First-principles data

r2SCAN+rVV10 with HSE06 band edges predicts that TiP2S6(110) (Fdd2)/ScAlCO(01-12) (R-3m) has a valence offset (film less substrate) of -1.61 eV and a conduction offset (film less substrate) of -0.45 eV. r2SCAN predicts that the Zr3Si2/Si(001) metal-semiconductor junction, with Er segregated at the interface has an interface energy of 0.46 J/m². r2SCAN+rVV10 gives a NdSe(100) (Fm-3m)/Cr3C2(101) (Pnma) junction a work of separation of 2.51 J/m², a shortest distance across of 2.36 Å and a contact potential of -1.93 eV. r2SCAN gives TiSi on Si(111), with segregated B an interface energy of 1.31 J/m².